{"formula": "α-cristobalite SiO2(101) surface with a single-silanol density of 4.9 nm⁻²", "case": "reaction O-Cu(hfac)* + H2O → O-Cu(OH)* + Hhfac (co-reactant's ligand exchange; following O-H* + Cu(hfac)2 → O-Cu(hfac)* + Hhfac; the grafted Cu is bonded to one O of the surface), cell cross-section 1.63 nm² parallel to the surface", "xc": "transition-state theory on r2SCAN+rVV10", "remark": "this method missed its lab check on barriers; a higher saddle may lie on the way; the products lie above the transition state", "common logarithm of the rate constant in s⁻¹ for the adsorbed reactant to cross the barrier at 400 °C": 3.3}